Simulation summary

PET-OMAD-S (machine-learned potential) run on Al3InGa2Sb6 [P1] finished: bulk modulus B = 49 GPa
DFT (PBEsol) run on SiGe [P3m1], neutral Ge-on-Si antisite (site 1 of 4), 32-atom cell, Ge-rich finished: energy of formation = 0.07 eV